Simulation summary

When KGdIr2Se6 in P4/mmm ((001)-plane biaxial strain: -1.2%) is calculated with GGA-PBE, the strain normal to the (001) plane is 1.181 %.